AlAs₄BGa₂ in Pm, no. 6, -1.5% uniaxial strain along [100] by revPBE+D3(BJ) → mean electron effective mass 0.20 electron masses
Mg₄SSeTe₂ in R3m, no. 160 by PBE → mean electron effective mass 0.21 electron masses
ScGaP2 in P3m1 by PBEsol → mean electron effective mass 0.78 electron masses
Na2LaYO4 in C2/m, -3% uniaxial strain along [100], other dimensions held by r²SCAN (remark: doubtful) → mean electron effective mass 1.08 electron masses
MgZn2O3 in P63mc by PBEsol → mean electron effective mass 0.21 electron masses
Al₃Ga₂NP₄ in Cm, no. 8, -1.5% biaxial strain in the (100) plane, other dimensions held by PBEsol → mean electron effective mass 0.51 electron masses
Ga₄SSe₂Te in R3m, no. 160 by r2SCAN+D4 → mean electron effective mass 0.15 electron masses
KLiNbO₆Ta in R3, no. 146 by PW91 → mean electron effective mass 0.73 electron masses
Al₃B₅P₈ in Pmm2, no. 25 by optB88-vdW → mean electron effective mass 0.30 electron masses
Br₃OTa in C2/m, no. 12 by rVV10 → mean electron effective mass 1.79 electron masses
cesium copper sulfide Cs₃CuS in P6₃/mmc, no. 194 by r²SCAN → mean electron effective mass 0.60 electron masses
tin magnesium oxide Sn₅MgO₆ in P4mm, no. 99, +2.25% biaxial strain in the (001) plane by rev-vdW-DF2 → mean electron effective mass 0.39 electron masses